Q: What does RPBE give for P at the Σ5 (210)[001] symmetric tilt grain boundary of Cu (fcc) (solute coverage of 1.17 nm⁻²) (remark: the same calculation in r2SCAN missed its lab check)?
A: The segregation energy at the most favorable segregation site, referenced to the lowest-energy bulk Cu site (negative means segregation is favorable) is -0.79 eV.